According to PBE, an In-for-Zn substitution in ZnMg3O4 (Pm-3m, cubic) (1 out of 4) has a calculated widest gap near the Fermi level of 1.474 eV and a calculated gap between filled and empty levels of 0.000 eV.